## Ru [P63/mmc, No. 194], substitutional Si-Si pair on Ru sites, 96-site supercell, pair separation 5.02 Å, ideal site separation 5.06 Å, 1 common host neighbor
RPBE on rescaled r²SCAN geometries results
remark: the same calculation in r2SCAN missed its lab check on indium's pairs in Cu and Ag; the interaction reaches far, so further shells and periodic images may matter
binding energy (positive for attraction): 0.079 eV

## Mo [Im-3m, No. 229], Cu-S complex formed by replacing two Mo atoms with one Cu and one S, 108-site supercell, 2.36 Å apart on lattice sites 2.73 Å apart, no shared host neighbours
RPBE on rescaled r²SCAN geometries results
remark: the same calculation in r2SCAN missed its lab check on indium's pairs in Cu and Ag; may not be converged with the k-mesh
binding energy (positive for attraction): -0.016 eV